{"compound": "rhombohedral Al2 As1 B4 N5", "space_group": "R3", "method": "optPBE-vdW", "calculated maximum bandgap in the neighbourhood of the Fermi energy [eV]": 3.351, "calculated gap between the highest occupied and lowest unoccupied levels [eV]": 3.351}
{"compound": "Ti5Rh4Pt", "space_group": "P4/mmm", "system": "(110) surface, 6.1 Å film", "method": "r²SCAN+SOC", "remark": "doubtful: it includes the strain energy of another functional's geometry", "surface formation energy [J/m^2]": 2.05}
{"compound": "tetragonal Pt₂AgZn₂ intermetallic", "space_group": "P4/mbm", "system": "(1 0 0) facet, 11.0 Å film", "method": "r2SCAN", "surface formation energy [J/m^2]": 1.61}
{"compound": "hexagonal manganese silicide Mn₅Si", "space_group": "P6̄2m", "system": "(101̄0) facet, 11.0 Å film", "method": "PET-OMat-S (machine-learned potential)", "surface formation energy [J/m^2]": 2.66}
{"compound": "Ca2PdH4", "space_group": "I4/mmm", "system": "neutral Ca vacancy, 35-atom cell", "method": "HSE06", "calculated maximum bandgap in the neighbourhood of the Fermi energy [eV]": 0.569, "calculated gap between the highest occupied and lowest unoccupied levels [eV]": 0.000}
{"compound": "ZnGa2Se4", "space_group": "P-42m", "method": "rSCAN", "calculated maximum bandgap in the neighbourhood of the Fermi energy [eV]": 1.659, "calculated gap between the highest occupied and lowest unoccupied levels [eV]": 1.659, "lab value": "ZnGa2Se4 (phase not stated): band gap = 2.2 eV (298 K, approximate)"}
{"compound": "tetragonal TiNi₄Al₅ intermetallic", "space_group": "P4/mmm", "system": "(1 1 0) facet, 4.0 Å film", "method": "PBEsol", "E_vac − E_F [eV]": 4.62}
{"compound": "HfTiCrSi2", "space_group": "Cmmm", "method": "PBEsol", "density of electronic states g(E) within roughly 0.4 eV on either side of the Fermi level [states/eV per atom]": 0.586, "G_Hill [GPa]": 86.22, "Young's modulus (Voigt–Reuss–Hill average) [GPa]": 222.1, "frequency of the highest optical mode at Γ in the computed cell [cm⁻¹]": 508.0, "Voigt-Reuss-Hill Poisson ratio ν_VRH": 0.288, "polycrystalline longitudinal sound velocity [km/s]": 6.204}
{"compound": "PdNiIn2", "space_group": "Fm-3m", "method": "HSE06", "calculated E_g [eV]": 0.00}
{"compound": "cubic HfZrRuCo intermetallic", "space_group": "F4̄3m", "system": "(1 1 0) facet, 4.5 Å film", "method": "PBEsol", "total magnetic moment per atom [Bohr magnetons per atom]": 0.00}
{"compound": "hexagonal lithium zinc silicide Li₂ZnSi", "space_group": "P6₃/mmc", "system": "(0001) facet, 8.1 Å film", "method": "LDA", "remark": "doubtful: it includes the strain energy of another functional's geometry", "surface formation energy [J/m^2]": 0.48}
{"compound": "triclinic mercury vanadium oxide HgVO₃", "space_group": "P1̄", "method": "HSE06+D3(BJ)", "remark": "doubtful", "directionally averaged hole effective mass (harmonic mean) [m_0]": 0.819}
{"compound": "CaB2SnO6", "space_group": "R-3", "method": "r²SCAN0", "calculated maximum bandgap in the neighbourhood of the Fermi energy [eV]": 7.101, "calculated gap between the highest occupied and lowest unoccupied levels [eV]": 7.101}
{"compound": "rhombohedral vanadium molybdenum antimonide V₃Mo₃Sb₂", "space_group": "R32", "system": "(101̄0) facet, 8.1 Å film", "method": "HSE06", "density of electronic states g(E) within roughly 0.2 eV on either side of the Fermi level [states/eV per atom]": 0.467}
{"compound": "triclinic Ga1 In3 P1 Sb3", "space_group": "P1", "system": "Sn_P, 1 in 4", "method": "r2SCAN", "unit cell dimension a [Å]": 4.460, "b-axis length [Å]": 7.703, "lattice constant c [Å]": 7.787, "avg. dopant–NN distance (4 neighbors) [Å]": 2.735, "ΔV_atom/V_atom [%]": 1.986}
{"compound": "orthorhombic Mg₂Au intermetallic", "space_group": "Pnma", "system": "Mgᵢ×, 24-atom cell, Mg-rich", "method": "HSE06", "remark": "doubtful: it includes the strain energy of another functional's geometry", "E_form [eV]": 1.62}